First-principles data

compound, space group, theory, result
IrCo₂AgAl₄, C2, BEEF-vdW, theoretical electronic band gap 0.00 eV
CaHgZnSi₂, I4̄m2, MACE-MPA-0 (machine-learned potential), enthalpy of formation -0.15 eV/atom
Ta₃Mo₅, P4/mmm, HSE12s, density of states N(E) averaged over approximately E_F ± 0.2 eV 0.409 states/eV per atom; G_VRH 103.3 GPa; E_Hill 273.9 GPa; C11 481.2 GPa; C12 153.6 GPa; C13 162.0 GPa
TiMnAs, P6̄2m, PBEsol, volume 13.3 A^3/atom